Calculated properties

We ran PBEsol on B2 RuGa (remark: without LO-TO splitting) and found that its ω_max(Γ) is 223 cm-1. When Y2Zn2Cd (P4/mbm) is calculated with PET-OMAD-S (machine-learned potential) (remark: without LO-TO splitting), the ω_max(Γ) is 205 cm-1. When SrMg2Cd2 (I4/mmm) is calculated with r2SCAN (remark: without LO-TO splitting), the ω_max(Γ) is 219 cm-1. When Ta2Co2AlSb (I-42d) is calculated with SevenNet-0 (machine-learned potential) (remark: without LO-TO splitting), the ω_max(Γ) is 262 cm-1.